Q: What does r2SCAN give for Hf2MoPt [Fm-3m, No. 225]?
A: The density of states within about 0.4 eV of the Fermi energy is 0.369 states/eV per atom.

Task: estimate the HISS result for the (10-10) surface of HfMo2N3 [P6322, No. 182] (film 8.7 angstroms in thickness) (remark: doubtful: the differences between the cells may be largely numerical noise or rounding).
Answer: electron work function 3.1 eV

Task: estimate the HSE12+SOC result for a (110) film of HfO2 (about 11 Å thick, with S for the outermost O) (remark: doubtful).
Answer: CBM depth below vacuum 3.5 eV

Q: What does HSE06 give for Al2CaCu2 [I4/mmm, No. 139] (remark: doubtful)?
A: The density of states within about 0.2 eV of the Fermi energy is 0.366 states/eV per atom.

Q: What does PET-OMat-S (machine-learned potential) give for the (11-20) surface of AgAl2Au2Sr [P-3m1, No. 164] (film 8.8 angstroms in thickness)?
A: The surface energy σ is 0.8 J m⁻².

Task: estimate the r2SCAN+D3(BJ) result for an ultrathin sheet of vanadium(III) chloride [P-31m, No. 162] (thickness of 2 layers).
Answer: magnetic moment per atom 0.5 μB per atom

Task: estimate the SG4 result for Ir5NbTa4 [P4/mmm, No. 123].
Answer: density of states within about 0.4 eV of the Fermi energy 0.775 states/eV per atom

Task: estimate the PBEsol result for AgCa2 [I4/mcm, No. 140].
Answer: bulk modulus B_0 32 GPa

Task: estimate the r2SCAN+SOC result for Se_{S} (4-fold site) in Ni2S6Ta9 [P-62m, No. 189] (doped with 16.7% selenium).
Answer: density of states within about 0.4 eV of the Fermi energy 0.455 states/eV per atom

Task: estimate the DD-PBE0 result for Cl_{S} in Al2SSe2 [I41md, No. 109] (1 in every 6 substituted).
Answer: calculated electronic gap between occupied and empty levels 0.000 eV

Task: estimate the vdW-DF2 result for an ultrathin sheet of MoReS4 [Cm, No. 8] (1L nanosheet).
Answer: CBM depth below vacuum 4.7 eV

Q: What does MACE-MPA-0 (machine-learned potential) give for neutral Vac_{Pd} (site 2 of 4) in Cu4InPd7 [P-1, No. 2] (24-site supercell, all Δμ = 0 relative to the elemental phases)?
A: The formation energy is 1.2 eV.